Computed values

HSE06 on r²SCAN geometries run on InGaZnO4 (amorphous, quench rate = 270 K/ps), H atom (of a hydroxyl; nearest O at 0.972 and 2.10 Å; its O has Zn at 2.04 Å (which has 5 O), In at 2.22 Å (6 O)) at interstitial H (charge +1; as a hydroxyl; nearest metals Zn at 2.5 Å, Ga at 2.6 Å, In at 2.6 Å, Zn at 2.9 Å and In at 3.1 Å) (remark: such values missed their lab check, which had only other elements; a learned potential made the glass) finished: C_Q(²H) = 0.281 MHz, η (EFG) = 0.04